## BaSrMgGa2As4 (Cm, No. 8)
GGA-PBEsol results
computed VBM–CBM gap: 0.00 eV